Calculated properties

We ran DFT-r2SCAN on Pd<sub>2</sub>TiSc (Fm-3m, No. 225) and found that its average partial charge on scandium by Bader partitioning is 1.61 e, its average partial charge on titanium by Bader partitioning is 1.37 e and its average partial charge on palladium by Bader partitioning is -1.49 e.

We ran DFT-r2SCAN on Ga<sub>9</sub>Pt<sub>2</sub>Sr<sub>3</sub> (Immm, No. 71) and found that its average partial charge on strontium by Bader partitioning is 1.34 e, its average partial charge on platinum by Bader partitioning is -1.30 e and its average partial charge on gallium by Bader partitioning is -0.16 e.